[r2SCAN meta-GGA] ZnO (P63mc) with V on 2.78% of the Zn sites (1.2×10²¹ cm⁻³), periodic array of neutral dopants, at the undoped r2SCAN lattice, no spin-orbit coupling (remark: not checked against measurements): mean energy of the minority-spin V d level in the conduction band (above the valence band edge) = 4.64 eV, bottom of the minority-spin V d level in the conduction band (above the valence band edge) = 4.11 eV, top of the minority-spin V d level in the conduction band (above the valence band edge) = 5.13 eV, filling of the minority-spin V d level in the conduction band = 0.0 %, share on V of the minority-spin V d level in the conduction band = 64 %
[r2SCAN meta-GGA] 4H-SiC:V (P63mc, [V] = 3.0×10²¹ cm⁻³, 6.25% of Si sites), periodic array of neutral dopants, site beside 4 C (quasi-cubic), at the undoped r2SCAN lattice, no spin-orbit coupling (remark: not checked against measurements): mean energy of the minority-spin V d level in the conduction band (above the valence band edge) = 3.44 eV, bottom of the minority-spin V d level in the conduction band (above the valence band edge) = 2.61 eV, top of the minority-spin V d level in the conduction band (above the valence band edge) = 5.59 eV, filling of the minority-spin V d level in the conduction band = 0.0 %, share on V of the minority-spin V d level in the conduction band = 65 %